At the r2SCAN+rVV10 level, K3AlSb2 (space group Ibam) shows a bulk modulus B_0 of 17 GPa.